Computed values

Formula, System, Theory, Remark, "Ta 4f7/2 binding energy (referenced to the Fermi level, calibrated to one measured line) [eV]", Ta 4f7/2 relative binding energy (substrate line set to zero) [eV], Initial-state contribution to the Ta 4f7/2 core-level shift relative to the substrate peak [eV], "Ta 4f7/2 XPS shift due to final-state effects, measured from the substrate's own peak [eV]"
bare Ta(110), "surface Ta atom (bonded to H and 10 Ta, and to 2 Si of the adsorbate; 0.1 Å above the adsorbate-free surface's top heavy atom) beside reacted Si2H6 (split into H2Si2 (on Ta) and 4 × H (on Ta)), coverage 0.81 per nm²", r²SCAN ΔSCF on r²SCAN+rVV10 geometries, "its lab check passed, but had no case like this; other products may be lower", 21.95, 0.38, 0.35, 0.03